Calculated properties

* Tm2Cu2In (P4/mbm), (201) surface, ending in Cu over Tm: DFT-r2SCAN Cu surface-atom displacement along the outward normal, referenced to the slab center -0.21 Å
* tetragonal Sr2Mn3Sb2O2 (001) surface (No. 139), a half-occupied layer of Sr termination above MnO2: DFT-r2SCAN electron work function 2.68 eV
* tetragonal Ag2BeGeS4 (No. 82), point defect v_Be, growth conditions most conducive to defect formation: r2SCAN with HSE06 band edges (remark: further charges may be stable) formation energy (charge +2, Fermi level at VBM) 1.10 eV, formation energy (charge +1, Fermi level at VBM) 1.18 eV, formation energy (charge 0, Fermi level at VBM) 1.66 eV, formation energy (charge -2, Fermi level at VBM) 3.21 eV
* tetragonal SnF4 (No. 139), point defect Sb_Sn: r2SCAN+rVV10 with HSE06 band edges unpaired-electron count n_unp at a net charge of +1 0.00, unpaired-electron count n_unp at a net charge of 0 1, unpaired-electron count n_unp at a net charge of -1 0.00
* tetragonal Cd2SnSiP4 (No. 82), point defect Li_Cd, Wyck. 2c, x/a = 0, y/b = 0.5, z/c = 0.25: DD-RSH-CAM (1−/0) level relative to the valence band maximum 0.03 eV, (1−/0) level's depth below the conduction band minimum 1.94 eV
* monoclinic Ca2Hf3O8 (100) surface (No. 12), Ca termination above 4 O, from the bulk band edges: DFT-r2SCAN ionisation energy 4.48 eV
* orthorhombic Mo3Cr2MnB4 (010) surface (No. 38), B termination above MoMnB2: DFT-r2SCAN electron work function 5.16 eV
* trigonal Li3DySb2 (No. 164), point defect Zr_Dy, growth conditions most conducive to defect formation: r2SCAN with HSE06 band edges formation energy (charge +1, Fermi level at VBM) 0.60 eV, formation energy (charge 0, Fermi level at VBM) 0.60 eV, formation energy (charge -1, Fermi level at VBM) 1.06 eV
* monoclinic BaRh2Si9 (No. 15), point defect As_Si, 4e (0, 0.75, 0.25): DFT-HSE06 (remark: further charges may be stable) (0/1+) level relative to the valence band maximum 0.34 eV, (0/1+) level's depth below the conduction band minimum 0.00 eV
* triclinic CrO(SeO4) (No. 2), (100) surface, a half-occupied layer of O termination above Se, O, a half-occupied layer of O and O: DFT-r2SCAN mean in-plane tensile surface stress 1.4 N/m
* monoclinic Zr(C2O4)(OH)2 (10-1) surface (No. 15), O termination above H, from the bulk band edges: DFT-HSE06 electron affinity (EA) 3.10 eV
* orthorhombic BaGaF5 (No. 19), point defect Zn_Ga: DFT-HSE06 (remark: further charges may be stable) (1−/0) level relative to the valence band maximum 1.86 eV, (1−/0) level's depth below the conduction band minimum 6.68 eV
* orthorhombic BeSnAsP (001) surface (No. 24), a half-occupied layer of As termination above BeSn: DFT-r2SCAN surface energy σ 0.92 J m-2
* D023 ZrAl3 (101) surface (No. 139), a half-occupied layer of Al termination above Al and Zr: DFT-r2SCAN electron work function 4.16 eV; vs measured: ZrAl3 (phase not stated): work function 3.31 eV (1400 K, approximate)
* spinel MnFe2O4 (100) surface (No. 227), a half-occupied layer of Mn termination above 2 O, from the bulk band edges: r2SCAN+U ionisation energy 4.99 eV
* Zn0.25Cd0.75Te (No. 186), statistically disordered mixed crystal: r2SCAN+rVV10 mean nearest-neighbour Zn–Te distance 2.66 Å, mean nearest-neighbour Cd–Te distance 2.82 Å